{"compound": "CsAgIn₂Br₈", "space_group": "P3̄", "method": "r2SCAN+rVV10", "ab-plane hole mass [m_e]": 5.7, "m_h* along c [m_e]": 6.0}